Simulation summary

formula & space group & case & functional & remark & ionisation energy [eV] & observed \\
\hline
SiGe$_2$N$_4$ & P2$_1$/m & (010) face, film thickness 7.6 Å & PBE0@PBE & - & 7.14 & - \\
calcium copper phosphide CaCuP & P6$_3$/mmc & (11-20) face, film thickness 8.0 Å & PBEsol & - & 3.68 & - \\
CuPt-type AlInP$_2$ & - & (11-20) face, film thickness 8.1 Å & PBE & - & 5.54 & - \\
SnCs$_2$Br$_2$I$_4$ & Imm2 & (110) face, film thickness 13.7 Å & HSE06@PBE & - & 6.45 & - \\
Bi$_4$SeS$_5$ & Pm & free-standing 2D crystal, layer count 1 & revPBE+D3 & doubtful & 6.12 & - \\
AlBN$_2$ & P3m1 & (11-20) face, film thickness 7.1 Å & PBE0@PBE & - & 6.18 & - \\
beta-TaNO & P2$_1$/c & (001) face, film thickness 7.7 Å & AM05 & - & 6.67 & - \\
α-As2Te3 & C2/m & sheet, 2 layers & optB86b-vdW & - & 4.87 & - \\
LiInSe2 & Pna21 & (010) surface, 8.6 Å film & PBE & - & 6.01 & - \\
magnesium zinc oxide MgZnO$_2$ & R3m & (11-20) face, film thickness 8.1 Å & PBE+D3(BJ) & - & 5.58 & - \\
tetragonal MoSrO$_4$ & - & (001) face, film thickness 6.1 Å & PBE0@PBE & - & 8.70 & - \\
indium gallium selenide InGaSe$_2$ & P6$_3$mc & free-standing 2D crystal, layer count 1 & PBE+D3(BJ) & doubtful & 5.84 & - \\
magnesium cadmium telluride MgCd$_2$Te$_3$ & P3m1 & (11-20) face, film thickness 7.0 Å & HSE06 & - & 5.93 & - \\
Mg$_2$PBr & R3m & (11-20) face, film thickness 16.9 Å & PBE+D3(BJ) & - & 5.04 & - \\
ZnS & - & (10-10) film, about 10 Å thick & PBEsol & - & 5.96 & - \\
BaSeS & Cc & (010) face, film thickness 7.4 Å & r2SCAN & - & 3.94 & - \\
YCuOS & R3m & (11-20) face, film thickness 5.7 Å & PBEsol & - & 3.89 & - \\
tantalum oxide Ta$_2$O$_5$ & Cmmm & (010) face, film thickness 19.7 Å & PW91 & - & 5.68 & - \\
tungsten molybdenum selenide WMoSe$_4$ & C2/m & free-standing 2D crystal, 2-layer-thick film & LDA & - & 5.39 & - \\
germanane (GeH) & P-3m1 & free-standing 2D crystal, 3-layer-thick film & LDA & - & 5.00 & - \\
alpha-quartz SiO2 & P3121 & (0001) surface, 9.2 Å film & HSE06@PBE & - & 9.77 & SiO2 (amorphous): ionisation energy = 9.4 eV \\
zirconium tin sulfide ZrSn$_3$S$_8$ & C2/m & free-standing 2D crystal, layer count 1 & r2SCAN+D3(BJ) & - & 6.95 & - \\
H4CdZnO4 & P2/m & sheet, 1 layer & LDA & - & 4.32 & - \\
Ge$_4$S$_2$SeTe & Cm & free-standing 2D crystal, layer count 1 & rev-vdW-DF2 & doubtful & 4.81 & - \\